{"formula": "monoclinic Sc5HfAs6", "sg": "C2/m", "xc": "r2SCAN meta-GGA", "Sc 3d orbital occupancy per atom": 1.8, "Hf 5d orbital occupancy per atom": 2.9, "As 4s orbital occupancy per atom": 1.6, "normalized first moment of the occupied As 4s projected density of states about E_F [eV]": -11.28, "As 4p orbital occupancy per atom": 4.0, "normalized first moment of the occupied As 4p projected density of states about E_F [eV]": -3.23}
{"formula": "triclinic C14H20N6O8S2Zn", "sg": "P-1", "xc": "r2SCAN+rVV10", "N 2p orbital occupancy per atom": 3.4, "band center ε_2p − E_VBM of occupied N states [eV]": -4.82, "H 1s orbital occupancy per atom": 0.5, "band center ε_1s − E_VBM of occupied H states [eV]": -7.09, "S 3p orbital occupancy per atom": 4.4, "band center ε_3p − E_VBM of occupied S states [eV]": -1.60}
{"formula": "C16H20INO2", "sg": "P-1", "xc": "r2SCAN+rVV10", "C 2p orbital occupancy per atom": 2.8, "band center ε_2p − E_VBM of occupied C states [eV]": -5.51, "H 1s orbital occupancy per atom": 0.6, "band center ε_1s − E_VBM of occupied H states [eV]": -6.20, "O 2p orbital occupancy per atom": 4.6, "band center ε_2p − E_VBM of occupied O states [eV]": -4.82}
{"formula": "monoclinic C10H12AgN5O3", "sg": "C2/c", "xc": "r2SCAN+rVV10", "Ag 4d orbital occupancy per atom": 9.8, "band center ε_4d − E_VBM of occupied Ag states [eV]": -2.11, "C 2p orbital occupancy per atom": 2.8, "band center ε_2p − E_VBM of occupied C states [eV]": -5.42, "O 2p orbital occupancy per atom": 4.5, "band center ε_2p − E_VBM of occupied O states [eV]": -4.11}
{"formula": "trigonal Cs2RhAgH6", "sg": "P-3m1", "xc": "r2SCAN meta-GGA", "Cs 5p orbital occupancy per atom": 6.0, "band center ε_5p − E_VBM of occupied Cs states [eV]": -8.12, "Rh 4d orbital occupancy per atom": 8.4, "band center ε_4d − E_VBM of occupied Rh states [eV]": -1.56, "Ag 4d orbital occupancy per atom": 9.9, "band center ε_4d − E_VBM of occupied Ag states [eV]": -2.65}
{"formula": "rhombohedral Cs2Rb2ZnP2", "sg": "R-3m", "xc": "r2SCAN+rVV10", "P 3p orbital occupancy per atom": 4.7, "band center ε_3p − E_VBM of occupied P states [eV]": -0.92}
{"formula": "tetragonal Y2Pt9Ge", "sg": "P4/mmm", "xc": "r2SCAN meta-GGA", "Ge 4p orbital occupancy per atom": 2.5, "normalized first moment of the occupied Ge 4p projected density of states about E_F [eV]": -5.42}
{"formula": "Ac2MgGeO6", "sg": "P4/mmm", "xc": "r2SCAN meta-GGA", "Ge 4p orbital occupancy per atom": 0.9, "band center ε_4p − E_VBM of occupied Ge states [eV]": -4.60, "O 2p orbital occupancy per atom": 4.9, "band center ε_2p − E_VBM of occupied O states [eV]": -2.06}
{"formula": "tetragonal CeRu2P2", "sg": "I4/mmm", "xc": "r2SCAN meta-GGA", "P 3p orbital occupancy per atom": 3.3, "normalized first moment of the occupied P 3p projected density of states about E_F [eV]": -5.28}
{"formula": "NaBaPaO4", "sg": "Imma", "xc": "r2SCAN meta-GGA", "O 2p orbital occupancy per atom": 4.9, "band center ε_2p − E_VBM of occupied O states [eV]": -1.56}
{"formula": "monoclinic C6H10Cl6O2", "sg": "P2_1/c", "xc": "r2SCAN+rVV10", "C 2p orbital occupancy per atom": 2.6, "band center ε_2p − E_VBM of occupied C states [eV]": -5.61, "H 1s orbital occupancy per atom": 0.7, "band center ε_1s − E_VBM of occupied H states [eV]": -5.35, "O 2p orbital occupancy per atom": 4.5, "band center ε_2p − E_VBM of occupied O states [eV]": -3.61}
{"formula": "monoclinic Ra4SnI4", "sg": "C2/m", "xc": "r2SCAN+rVV10", "Sn 5s orbital occupancy per atom": 1.7, "band center ε_5s − E_VBM of occupied Sn states [eV]": -5.86, "Sn 5p orbital occupancy per atom": 4.5, "band center ε_5p − E_VBM of occupied Sn states [eV]": -0.44, "I 5p orbital occupancy per atom": 5.8, "band center ε_5p − E_VBM of occupied I states [eV]": -4.27}
{"formula": "DyPt4In", "sg": "F-43m", "xc": "r2SCAN meta-GGA", "In 5p orbital occupancy per atom": 1.9, "normalized first moment of the occupied In 5p projected density of states about E_F [eV]": -4.27}
{"formula": "LiMn2(P2O7)2", "sg": "P1", "xc": "r2SCAN+U", "Mn 3d orbital occupancy per atom": 4.8, "band center ε_3d − E_VBM of occupied Mn states [eV]": -4.53, "P 3p orbital occupancy per atom": 1.1, "band center ε_3p − E_VBM of occupied P states [eV]": -6.08, "O 2p orbital occupancy per atom": 5.0, "band center ε_2p − E_VBM of occupied O states [eV]": -3.77}
{"formula": "orthorhombic Ce2NCl2F", "sg": "Ibam", "xc": "r2SCAN+U", "Ce 5d orbital occupancy per atom": 1.3, "band center ε_5d − E_VBM of occupied Ce states [eV]": -3.91, "Ce 4f orbital occupancy per atom": 1.2, "band center ε_4f − E_VBM of occupied Ce states [eV]": -0.27, "N 2p orbital occupancy per atom": 3.8, "band center ε_2p − E_VBM of occupied N states [eV]": -2.21}
{"formula": "tetragonal Sr4OF6", "sg": "P4_2/nmc", "xc": "r2SCAN meta-GGA", "O 2p orbital occupancy per atom": 5.4, "band center ε_2p − E_VBM of occupied O states [eV]": -0.06, "F 2p orbital occupancy per atom": 5.8, "band center ε_2p − E_VBM of occupied F states [eV]": -3.42}
{"formula": "tetragonal Ba2PdGa3Al4", "sg": "P-4m2", "xc": "r2SCAN meta-GGA", "Ba 5p orbital occupancy per atom": 5.9, "normalized first moment of the occupied Ba 5p projected density of states about E_F [eV]": -13.40, "Pd 4d orbital occupancy per atom": 9.4, "normalized first moment of the occupied Pd 4d projected density of states about E_F [eV]": -3.22, "Ga 4s orbital occupancy per atom": 1.1, "normalized first moment of the occupied Ga 4s projected density of states about E_F [eV]": -6.50}
{"formula": "monoclinic Ge2Sb2Te5 (GST)", "sg": "Cm", "xc": "r2SCAN+rVV10", "Te 5s orbital occupancy per atom": 1.8, "normalized first moment of the occupied Te 5s projected density of states about E_F [eV]": -11.19, "Te 5p orbital occupancy per atom": 4.2, "normalized first moment of the occupied Te 5p projected density of states about E_F [eV]": -2.71}
{"formula": "monoclinic Na3FeO3", "sg": "P2_1/c", "xc": "r2SCAN+U", "Fe 3d orbital occupancy per atom": 5.8, "band center ε_3d − E_VBM of occupied Fe states [eV]": -4.67, "O 2p orbital occupancy per atom": 5.3, "band center ε_2p − E_VBM of occupied O states [eV]": -1.75}
{"formula": "tetragonal LaIr3Ga4", "sg": "P4/mmm", "xc": "r2SCAN meta-GGA", "La 5d orbital occupancy per atom": 2.0, "normalized first moment of the occupied La 5d projected density of states about E_F [eV]": -3.12, "La 4f orbital occupancy per atom": 0.2, "normalized first moment of the occupied La 4f projected density of states about E_F [eV]": -2.18, "Ir 5d orbital occupancy per atom": 8.1, "normalized first moment of the occupied Ir 5d projected density of states about E_F [eV]": -2.87}
{"formula": "monoclinic NaZnZr2F11", "sg": "C2/m", "xc": "r2SCAN meta-GGA", "Zn 3d orbital occupancy per atom": 10, "band center ε_3d − E_VBM of occupied Zn states [eV]": -2.17, "Zr 4d orbital occupancy per atom": 1.5, "band center ε_4d − E_VBM of occupied Zr states [eV]": -3.23, "F 2p orbital occupancy per atom": 5.6, "band center ε_2p − E_VBM of occupied F states [eV]": -2.07}
{"formula": "rhombohedral CaScAu4Al2", "sg": "R-3m", "xc": "r2SCAN meta-GGA", "Sc 3d orbital occupancy per atom": 2.0, "normalized first moment of the occupied Sc 3d projected density of states about E_F [eV]": -2.82, "Au 5d orbital occupancy per atom": 9.7, "normalized first moment of the occupied Au 5d projected density of states about E_F [eV]": -5.23, "Al 3p orbital occupancy per atom": 2.7, "normalized first moment of the occupied Al 3p projected density of states about E_F [eV]": -3.42}
{"formula": "orthorhombic LaAuZn2Ge", "sg": "Imm2", "xc": "r2SCAN meta-GGA", "La 5d orbital occupancy per atom": 2.5, "normalized first moment of the occupied La 5d projected density of states about E_F [eV]": -2.31, "La 4f orbital occupancy per atom": 0.2, "normalized first moment of the occupied La 4f projected density of states about E_F [eV]": -1.80, "Au 5d orbital occupancy per atom": 9.6, "normalized first moment of the occupied Au 5d projected density of states about E_F [eV]": -4.94}
{"formula": "tetragonal Ag2ZnGeTe4", "sg": "I-42m", "xc": "r2SCAN+rVV10", "Ge 4p orbital occupancy per atom": 2.4, "Te 5s orbital occupancy per atom": 1.8, "normalized first moment of the occupied Te 5s projected density of states about E_F [eV]": -11.61, "Te 5p orbital occupancy per atom": 4.6, "normalized first moment of the occupied Te 5p projected density of states about E_F [eV]": -3.00}
{"formula": "orthorhombic Y2ZrPd3Al3", "sg": "Amm2", "xc": "r2SCAN meta-GGA", "Y 4d orbital occupancy per atom": 2.1, "normalized first moment of the occupied Y 4d projected density of states about E_F [eV]": -2.31, "Zr 4d orbital occupancy per atom": 2.9, "normalized first moment of the occupied Zr 4d projected density of states about E_F [eV]": -2.21, "Pd 4d orbital occupancy per atom": 9.2, "normalized first moment of the occupied Pd 4d projected density of states about E_F [eV]": -3.83}
{"formula": "Zr3TaC2N2", "sg": "R-3m", "xc": "r2SCAN meta-GGA", "N 2p orbital occupancy per atom": 4.2, "normalized first moment of the occupied N 2p projected density of states about E_F [eV]": -5.16}
{"formula": "triclinic Cu2ZnSnSeS3", "sg": "P1", "xc": "r2SCAN meta-GGA", "Cu 3d orbital occupancy per atom": 9.8, "band center ε_3d − E_VBM of occupied Cu states [eV]": -1.88, "Zn 3d orbital occupancy per atom": 10, "band center ε_3d − E_VBM of occupied Zn states [eV]": -7.38, "Sn 5s orbital occupancy per atom": 1.3, "band center ε_5s − E_VBM of occupied Sn states [eV]": -9.01}
{"formula": "monoclinic Sr2ZrF8", "sg": "C2/m", "xc": "r2SCAN meta-GGA", "Zr 4d orbital occupancy per atom": 1.4, "band center ε_4d − E_VBM of occupied Zr states [eV]": -3.18, "F 2p orbital occupancy per atom": 5.7, "band center ε_2p − E_VBM of occupied F states [eV]": -1.46}
{"formula": "trigonal Ba3Zn3(TeO6)(PO4)2", "sg": "P321", "xc": "r2SCAN meta-GGA", "Te 5s orbital occupancy per atom": 0.7, "band center ε_5s − E_VBM of occupied Te states [eV]": -9.09, "Te 5p orbital occupancy per atom": 1.2, "band center ε_5p − E_VBM of occupied Te states [eV]": -5.01, "O 2p orbital occupancy per atom": 5.2, "band center ε_2p − E_VBM of occupied O states [eV]": -2.76}
{"formula": "tetragonal TiCo4Ge6", "sg": "I-42m", "xc": "r2SCAN meta-GGA", "Ti 3d orbital occupancy per atom": 2.8, "normalized first moment of the occupied Ti 3d projected density of states about E_F [eV]": -2.17, "Co 3d orbital occupancy per atom": 8.0, "normalized first moment of the occupied Co 3d projected density of states about E_F [eV]": -2.31, "Ge 4s orbital occupancy per atom": 1.4, "normalized first moment of the occupied Ge 4s projected density of states about E_F [eV]": -9.29}
{"formula": "orthorhombic ZrNbSi", "sg": "Pnma", "xc": "r2SCAN meta-GGA", "Zr 4d orbital occupancy per atom": 3.0, "normalized first moment of the occupied Zr 4d projected density of states about E_F [eV]": -1.72, "Nb 4d orbital occupancy per atom": 4.3, "normalized first moment of the occupied Nb 4d projected density of states about E_F [eV]": -1.76, "Si 3p orbital occupancy per atom": 3.0, "normalized first moment of the occupied Si 3p projected density of states about E_F [eV]": -2.74}
{"formula": "monoclinic CdHf(PO4)2", "sg": "C2/m", "xc": "r2SCAN meta-GGA", "O 2p orbital occupancy per atom": 5.0, "band center ε_2p − E_VBM of occupied O states [eV]": -3.00}